PBE run on InP (space group I4̄m2, no. 119), C_P defect, biaxial ε∥ = -1.5% on (001), doping level 1/16 finished: calculated largest gap near EF = 0.452 eV, calculated occupied-unoccupied gap = 0.000 eV [experiment: undoped InP (phase not stated): band gap = 1.4 eV (77 K, optical)]